DFT results

Calculations on a N interstitial paired with Sc substituting for Al in wurtzite AlN (charge +2, spin 1/2, about Cs symmetry, nucleus: N with 4 Al at 1.83 to 1.91 Å, 2.91 Å from the atom with the most spin, mean of 2 alike) with r2SCAN on HSE06 geometries yield a ¹⁴N NQCC of 0.29 MHz and an atomic spin population (Voronoi partitioning) of 0.011 electrons.
Calculations on Be substituting for B paired with Al substituting for B in hexagonal BN (at the measured lattice, charge 0, spin 1/2, about C1 symmetry, nucleus: N with 2 B at 1.42 Å and 1 Al at 1.77 Å, 2.7 Å from the atom with the most spin) with r2SCAN on HSE06 geometries yield a ¹⁴N NQCC of -1.63 MHz and an atomic spin population (Voronoi partitioning) of 0.064 electrons.
Calculations on N in an interstitial position paired with Ti substituting for Si in 4H-SiC (4H polytype, charge 0, spin 1/2, on the quasi-cubic site of Si, about Cs symmetry, nucleus: N with 1 C at 1.34 Å, 1 Si at 1.67 Å and 1 Ti at 1.92 Å, part of the defect and with the most spin) with PBEsol on HSE06 geometries (remark: the sign means little, as η is near 1) yield a ¹⁴N NQCC of 1.50 MHz.
Calculations on Nb substituting for Hf paired with N substituting for O in monoclinic HfO2 [P21/c, #14] (charge -1, spin 1/2, on the O site with 4 Hf at a mean 2.20 Å, about C1 symmetry, nucleus: N with 1 Nb at 2.12 Å and 3 Hf at 2.12 to 2.17 Å, part of the defect, 2.12 Å from the atom with the most spin) with r2SCAN on HSE06 geometries yield a ¹⁴N NQCC of -0.84 MHz and an atomic spin population (Voronoi partitioning) of 0.018 electrons.
Calculations on Rh in an interstitial position in β-Si3N4 (charge +2, spin 1/2, about Ci symmetry, nucleus: N with 3 Si at 1.78 to 1.80 Å and 1 Rh at 2.29 Å, 2.29 Å from the atom with the most spin, mean of 2 alike, the lower in isotropic coupling's size of 2 such) with DD-PBE0 on HSE06 geometries (remark: the sign means little, as η is near 1) yield a ¹⁴N NQCC of -0.68 MHz.
With r2SCAN on HSE06 geometries, we obtain for Al on Ga's site next to Li on Ga's site in wurtzite GaN [P63mc] (charge 0, spin 1, about C1 symmetry, nucleus: N with 3 Ga at 1.95 Å and 1 Li at 2.32 Å, with the most spin, mean of 2 alike) a ¹⁴N NQCC of 3.29 MHz and an atomic spin population (Voronoi partitioning) of 0.660 electrons.
Calculations on P substituting for Si paired with B substituting for Si in Si2N2O [Cmc21, #36] (charge -1, spin 1/2, about C1 symmetry, nucleus: N with 1 B at 1.59 Å, 1 P at 1.68 Å and 1 Si at 1.74 Å, 1.68 Å from the atom with the most spin) with r2SCAN on HSE06 geometries (remark: this charge is never the stable one) yield a ¹⁴N NQCC of -2.13 MHz and an atomic spin population (Voronoi partitioning) of 0.120 electrons.
With r2SCAN on HSE06 geometries, we obtain for F in an interstitial position paired with N substituting for O in monoclinic ZrO2 [P21/c, #14] (charge -1, spin 1/2, on the O site with 3 Zr at a mean 2.09 Å, about C1 symmetry, nucleus: N with 3 Zr at 2.12 to 2.18 Å and 1 F at 2.16 Å, part of the defect and with the most spin) (remark: this charge is never the stable one) a ¹⁴N NQCC of 5.19 MHz and an atomic spin population (Voronoi partitioning) of 0.786 electrons.